First-principles data

CsBiWO6 (Pnma, No. 62) | r²SCAN | net magnetic moment μ: 0.00 Bohr magnetons per atom
K2FeO4 (Pnma) | r2SCAN+U | formation enthalpy: -1.40 eV atom⁻¹; vs measured: formation enthalpy = -1027 kJ/mol, or -1.521 eV/atom
Cd3I5 (C2/m, No. 12) | r2SCANh | net magnetic moment μ: 0.00 Bohr magnetons per atom
SrCa3Mn8O16 (P1, No. 1) | r2SCAN+U | shear modulus G: 79 GPa | Young's modulus: 200 GPa
CuMoO4-III (P-1, No. 2), neutral O vacancy, O-rich chemical potentials | r²SCAN | energy of formation: 2.57 eV
Sr3La3Sc3Ge2SiO18 (P3, No. 143) | r²SCAN | formation enthalpy: -3.28 eV atom⁻¹
α-ThSi2-type LaSi2 | r²SCAN | K_0: 82 GPa
ZnTa2F12 (R-3, No. 148) | r2SCAN+D4 | formation enthalpy: -3.35 eV atom⁻¹
Ti4Co7Si4 (Fd-3m, No. 227) | r²SCAN | maximum local magnetic moment: 0.97 Bohr magnetons | spontaneous magnetization: 0.32 T | Fermi-level spin polarization magnitude: 100 % | FM stabilisation energy against the most favourable competing order: 23 meV per magnetic atom
Ba32Ga12O (P1, No. 1) | r2SCAN+rVV10 | mean atomic volume: 40.8 A^3/atom
Ni4GeSi3 (Pm, No. 6) | r²SCAN | formation enthalpy: -0.41 eV atom⁻¹
TiIr4Zn3(211) slab (Im-3m, No. 229) | r²SCAN | surface formation energy: 2.45 J/m^2
KLiAgSbS4 (P31) | r2SCAN+rVV10 | formation enthalpy: -0.75 eV atom⁻¹
Zn4B6O13 (I-43m, No. 217) | HSE06 with spin-orbit coupling where it matters, over all directions | conduction-band effective mass: 0.67 m_0
Ba3Nb2O8 (R-3, No. 148) | r²SCAN | ρ: 5.31 g/cc | cohesive energy E_c: 6.37 eV atom⁻¹
Sr2CoUO6 (P2_1/c, No. 14) | r2SCAN+U | O₂ evolution overvoltage: 0.53 V | ΔG_O* − ΔG_OH*: 1.76 eV | OH* binding free energy ΔG_OH: 0.27 eV | absolute difference between 1.6 eV and the free energy change of the OH-to-O step: 0.16 eV
ThPtIn (P-62m, No. 189) | r²SCAN | mean atomic volume: 23.3 A^3/atom
rhombohedral Al4C3 (R-3m, No. 166) | DD-r2SCANH | calculated E_g: 2.46 eV; vs measured: band gap = 2.0 eV (approximate value)
RbNbO3 (P42/m) | r²SCAN | ρ: 4.36 g/cc | formation energy with respect to competing phases: 85 meV per atom | cohesive energy E_c: 5.78 eV atom⁻¹
BaIrO3 (C2/c, No. 15) | r²SCAN | particle elongation (Gibbs–Wulff construction): 1.25 | equilibrium morphology flatness: 1.03 | Wulff area ratio A_{hkl}/A_total for the dominant form: 21 % | ⟨γ⟩_Wulff: 0.91 J/m^2 | formation energy of a 5 nm nanoparticle: -1.690 eV atom⁻¹ | sphericity (Wulff construction): 0.94
Mn5O8 (R-3m, No. 166) | r2SCAN+U | shear modulus G: 63 GPa | Young's modulus: 167 GPa
K2DyReO6 (Fm-3m, No. 225) | PBE0 | formation enthalpy: -2.27 eV atom⁻¹
RhBi3(100) slab (Im-3, No. 204), slab: large | the study of adsorption in BEEF-vdW (on RPBE's structures) | BEEF-vdW ensemble standard deviation of the OOH adsorption energy: 0.41 eV
TaRe3N6 (P6_3/mcm, No. 193), rich: N | r²SCAN | surface formation energy of the most favourable termination of the easiest face at the N-rich extreme: 1.20 J/m^2
TaVO5(110) slab (C2/c, No. 15) | r2SCAN+U+rVV10 | IP: 9.08 eV
Rb2Zr6O6N3 (P6_3/mcm, No. 193) | r²SCAN | mean atomic volume: 14.9 A^3/atom
CaPa2HfO8 (P-42m, No. 111) | HSE06 | calculated E_g: 4.63 eV
GeNbVTe4 (P21) | r2SCAN+rVV10 | calculated E_g: 0.13 eV
Tl2Pb2S3 (R-3m, No. 166) | rev-vdW-DF2 | formation enthalpy: -0.50 eV atom⁻¹
Bi5NiPd10Te7 (Cm, No. 8) | r²SCAN | mean atomic volume: 22.5 A^3/atom
Sc3GaO6 (R-3, No. 148), neutral O vacancy, O-rich chemical potentials | r²SCAN | energy of formation: 6.14 eV
covellite CuS(10-10) slab (P6_3/mmc, No. 194) | r²SCAN | WF: 5.19 eV